{"formula": "HfZr2TiO8", "sg": "C222", "case": "+2.4% biaxial strain in the (001) plane", "xc": "DFT (r2SCAN)", "computed direct gap E_g,dir [eV]": 3.523}
{"formula": "Nb1 Sc1 Se4", "sg": "P6̄m2, #187", "xc": "PBE+D3(BJ)", "heat of formation [eV/atom]": -0.92}
{"formula": "O4 Ta1 Y1", "sg": "P4̄m2, #115", "xc": "DFT (r2SCAN)", "remark": "doubtful", "conduction-band effective mass [m_0]": 0.74}
{"formula": "wurtzite InN", "sg": "P6₃mc, #186", "case": "uniaxial strain ε = +3% along [0001]", "xc": "DFT (PBE)", "cell length a [angstrom]": 3.557, "lattice parameter c [angstrom]": 5.965, "calculated density [g/cm3]": 6.546, "mean NN distance [angstrom]": 2.191, "distance from indium to the closest atom in its first coordination shell [angstrom]": 2.191, "maximum first-shell In–neighbour separation r_max [angstrom]": 2.219, "lab value": "unstrained InN (hexagonal, P63mc): a = 3.548 Å, density = 6.89 g/cm³"}
{"formula": "Li2TaSbO6", "sg": "R3", "xc": "revTPSS", "computed direct gap E_g,dir [eV]": 3.732}
{"formula": "TaReSe4", "sg": "P-6m2", "case": "at 0.5 GPa", "xc": "optB88-vdW", "atomic volume [Å³/atom]": 21.8}
{"formula": "O8 Ti1 V3", "sg": "Cm, #8", "case": "ε_biax = -2.4% in the (001) plane", "xc": "DFT-LDA", "net spin moment [Bohr magnetons per atom]": 0.25}
{"formula": "NaY2FeO6", "sg": "R-3", "case": "-1.5% uniaxial strain along [0001]", "xc": "DFT (PBEsol)", "hole eff. mass (directional harmonic avg.) [m_0]": 0.858, "largest on-site spin moment [Bohr magnetons]": 2.366, "ΔE vs. the undeformed cell [meV per atom]": 1.352, "σ (uniaxial, tension positive) [GPa]": -2.138}